Q: What does RPBE ΔSCF on r²SCAN+rVV10 geometries give for an O atom (bonded to H and C, and to Cu of the surface) of intact adsorbed tBuOH on adsorbate-free Cu (111) facet (coverage 1.14 per nm²) (remark: not checked against measurements)?
A: The core-level O 1s binding-energy shift (relative to O bonded to H and C in gaseous tBuOH, after adding the adsorbate-free surface's work function) is -0.94 eV.

Task: estimate the LAK on r²SCAN geometries result for wurtzite CdSe (P6₃mc) with an Ga-for-Cd substitution of 6.25%, 1.1×10²¹ per cm³ (periodic array of neutral dopants, at the undoped r2SCAN+rVV10 lattice, no spin-orbit coupling) (remark: not checked against measurements).
Answer: ε_F − ε_c for rigid undoped-host bands at matched electron concentration 1.420 eV and electronic density of states at E_F from the undoped band structure, rigidly filled with the same number of conduction electrons 2.1e+21 per eV per cm³

Task: estimate the HSE06 on r²SCAN+rVV10 geometries result for La-substituted polar orthorhombic HfO₂ with La on 6.25% of cation sites and 1.56% of the O sites vacant to compensate it ((001) film at +2% biaxial strain, one quasi-random Hf30La2O63 cell, uniform polarization reversal with oxygen crossing the cation planes, through Pbcm) (remark: not checked against measurements).
Answer: transition-state energy for polarization switching, relative to the initial polar state 193.2 meV per formula unit

Q: What does r²SCAN on HSE06 geometries give for the B-Mn pair (B_{Ga}–Mn_{Ga}) in wurtzite GaN [No. 186] (charge -1, spin 5/2, about C1 symmetry, nucleus: Ga with 4 N at 1.90 to 1.96 Å, 3.24 Å from the atom with the most spin)?
A: The C_Q(⁶⁹Ga) is -12.4 MHz and the Voronoi spin population of the atom is 0.010 electrons.

Task: estimate the r²SCAN+rVV10 result for wurtzite Zn₀.₆₇Mg₀.₃₃O doped with Ce (2.08% of cation sites), charge-compensated by cation vacancies (2.08% of cation sites) (stress-free, one quasi-random Zn30Mg16CeO48 cell, lowest unconstrained path found for polarization reversal in 48 formula units) (remark: not checked against measurements; its saddle is one of uniform reversal).
Answer: transition-state energy for polarization switching, relative to the initial polar state 49.1 meV per formula unit

Task: estimate the DFT (PBEsol) result for the band of the antisymmetric Hf-O stretch of O bonded to two Hf and Mo (mixed with the antisymmetric Mo-O stretch of O bonded to two Hf and Mo; the higher in wavenumber of 2 such; one mode per cell) at the reacting site after the step O-H* + O-MoO2Cl* → (O)2MoO2* + HCl (earlier: MoO2Cl2 binds at O-H and loses Cl as HCl) on hydroxylated monoclinic HfO2(001), with 7.6 bridging OH per nm² (1.1 nm² cell) (remark: not checked against measurements; the product may have lower forms).
Answer: IR intensity per cell from the dynamic dipole normal to the surface 0.3 km/mol

Q: What does r2SCAN meta-GGA give for an O atom (bonded to 1 Ga and 3 Zn; 3.28 Å from the defect) at an O vacancy holding one H (charge -1; as H on metal; the missing O was bonded to 2 Ga and 2 Zn; nearest metals Zn at 1.8 Å, Zn at 2.2 Å, Ga at 2.7 Å, Ga at 3.1 Å and Ga at 3.4 Å) in amorphous In-Ga-Zn oxide (In:Ga:Zn = 1:3:6) (remark: such values missed their lab check; a learned potential made the glass; it may ionize in a larger cell; metals trap two of the electrons, and in HSE06 such forms are almost never as stable as charge +1)?
A: The electric quadrupole coupling constant C_Q of the O-17 nucleus is 3.45 MHz and the EFG asymmetry parameter η is 0.70.

Q: What does ωB97M-V/SMD//B3LYP-D4 with no outer waters give for the aqueous conversion of [Hf(C2H3O2)(OH)2(H2O)4]⁺ (distorted dodecahedral, singlet, ligand bound by 2 carboxyl O) to [Hf(C2H3O2)(OH)2(H2O)3]⁺ (octahedral, singlet, ligand bound by 1 carboxyl O) (balanced by liquid water; ligand, in any protonation state: acetate) (remark: not checked against measurements)?
A: The ΔG°(25 °C) is -3.9 kJ/mol.

Task: estimate the HSE06 hybrid DFT result for the B-Hf pair (B_{Si}–Hf_{Si}) in alpha-quartz SiO₂ [No. 154] (charge 0, spin 1/2, about C1 symmetry, nucleus: Hf with 4 O at 1.90 to 2.03 Å, part of the defect, 2.03 Å from the atom with the most spin) (remark: the isotropic part lacks core polarization).
Answer: isotropic component of the ¹⁷⁷Hf hyperfine tensor -2.34 MHz and ¹⁷⁷Hf anisotropic hyperfine parameter b (A∥ = a + 2b) 4.89 MHz

Q: What does r2SCAN meta-GGA give for H interstitial in amorphous In-Sn-Zn-O (In:Sn:Zn = 3:1:2) (charge -1, as a hydroxyl whose O is bonded to In at 2.12 Å, In at 2.26 Å, In at 2.53 Å, with the next O 2.14 Å from H) (remark: a learned potential made the glass; this method's wavenumbers just missed their lab check)?
A: The O-H stretching vibration wavenumber without anharmonic correction is 3606 1/cm, the O-H bond length is 0.972 angstrom and the Bader charge on H is 0.57 e.

Task: estimate the DFT (PBEsol) result for perovskite (SrTiO₃)_8 containing 2 Sr-site Nd and 2 Ti-site Al (one quasi-random cell, stress-free, space group Cm, pseudocubic axes a ≤ b ≤ c) (remark: not checked against measurements; functionals disagree on whether it's polar; omits the quantum motion that keeps real SrTiO3 non-polar; includes local shifts around the defects).
Answer: polar displacement parallel to a averaged over titanium sites 0.021 angstrom, mean polar displacement Δ_Ti along b 0.006 angstrom and mean Ti polar displacement along the c axis 0.006 angstrom

Q: What does transition-state theory on r²SCAN+rVV10 give for one CO2 molecule in glassy GeSe₂ (at one cell's bottleneck, centred 2.28 Å from the nearest atom of the undisturbed glass, closest contact O to Se 3.00 Å) (remark: not checked against measurements; a learned potential made the glass; uncertain by an order of magnitude or more; a real film may be far more permeable)?
A: The log₁₀ gas permeability in mol·m/(m²·s·Pa), that cell, dilute limit, 200 °C is -20.1 and the log₁₀ gas permeability in mol·m/(m²·s·Pa), that cell, dilute limit, 400 °C is -18.6.

Q: What does rev-vdW-DF2 give for the reaction Al(Me-amd)(CH3)2* → Al(Me-amd)(CH3)* + CH3* on Al/Cu-terminated θ-CuAl2(101) (Me-amd: N,N'-dimethylacetamidinate) (remark: this method missed its lab check)?
A: The activation energy from the adsorbed reactant is 0.25 eV and the apparent activation barrier, referenced to the gas-phase reactant is -1.12 eV.

Q: What does DFT (PBEsol) give for an individual Bi adatom at the Pt(111) B-step with triangular microfacets?
A: The energy change on moving from the terrace to the foot of the step is -0.529 eV.

Task: estimate the r2SCAN meta-GGA result for Te-substituted InGaZnO₄ (R3m, 11.1% of the In sublattice, 1.4×10²¹ cm⁻³) (crystal with Ga and Zn in separate layers, periodic array of neutral dopants, at the undoped r2SCAN lattice, site symmetry m, no spin-orbit coupling) (remark: not checked against measurements; another form is close in energy, and other methods may prefer it; one dopant per cell can't show mixed charge states).
Answer: number of delocalised electrons contributed per dopant 1

Q: What does r2SCAN meta-GGA give for tin-doped HfO₂ in the polar Pca2_1 phase, Sn on 6.25% of cation sites ((001) film at -2% biaxial strain, one quasi-random Hf30Sn2O64 cell, uniform polarization reversal with oxygen crossing the cation planes, through Pbcm) (remark: not checked against measurements)?
A: The transition-state energy for polarization switching, relative to the initial polar state is 156.0 meV per formula unit, the ΔE(reversed − initial), same dopant site occupancy is 0.2 meV per formula unit and the P_sp (half the switching charge along c) is 68.9 μC/cm².